Simulation summary

crystal & symmetry & theory & net magnetic moment μ [Bohr magnetons per atom] \\
\hline
tetragonal CaLa₂S₃F₂ & #129 & r2SCAN & 0.00 \\